Computed values

With r²SCAN, we obtain for the (110) surface of Ca2BiVO6 [Cmc21] a surface energy of 0.66 J/m².
With r²SCAN, we obtain for a (20-1) slab of LuAM (LuAM) a surface energy of 1.39 J/m².